Calculated properties

monoclinic NaHfZr2O6 in Cm by GAM (remark: doubtful: it includes the strain energy of another functional's geometry) → energy of mixing from NaZr3O6 and NaHf3O6 in the Cm structure -12.71 meV/atom